Computed values

[TPSS] In3Ga4P7 (R3m): calculated band-gap energy = 0.9 eV